Simulation summary

Cd2Pb2ZnSe5 (R3m), on the lattice of Cd2Hg2ZnSe5 | r2SCAN | theoretical electronic band gap: 1.0 eV
RbLi2H3 (I4/mmm, No. 139) | PBEsol | static dielectric constant κ: 9
WRuCoIr (Pmmm, No. 47) | PBEsol | isotropic aggregate VS: 3.495 km/s | Debye characteristic temperature from elastic data: 488.7 K
YNi2GeAs (I4mm, No. 107), using the YNi2GeP cell parameters | r2SCAN | average nearest-neighbour interatomic distance: 2.440 Å | mean distance between the arsenic site and the 5 closest atoms: 2.329 Å
Mn6SSe2Te3 (Pm, No. 6), using the Mg6SSe2Te3 cell parameters | MACE-MPA-0 (machine-learned potential) (remark: without LO-TO splitting) | highest optical phonon frequency at Γ: 234 1/cm
Sn2TeSe2S4 (C2, No. 5) | LDA (remark: doubtful: it includes the strain energy of another functional's geometry) | alloy formation enthalpy from the P-31m parent compounds Sn2TeS6 and Sn2TeSe6: 2.435 meV/atom
RbNCO (R3m, No. 160) | HSE06 | theoretical electronic band gap: 5.6 eV
Pb3SiGe4 (Amm2, No. 38) | PET-MAD-S 1.6 (machine-learned potential) | formation enthalpy: 0.2 eV/atom
Mg2SeTe (R-3m, No. 166), biaxially strained by -1.6% in the (0001) plane | r2SCAN | theoretical lowest direct bandgap: 1.907 eV
MgRh5 (R32), -2.4% biaxial strain in the (0001) plane | r2SCAN | min. optical phonon freq. at Γ (imag. as negative): 114.3 1/cm
Pb5SnS2Te4 (Pm), -3.6% biaxial strain in the (100) plane | EV93 | theoretical lowest direct bandgap: 0.613 eV
HfPtCuIn (F-43m) | PET-OMat-S (machine-learned potential) | min. optical phonon freq. at Γ (imag. as negative): 86.16 1/cm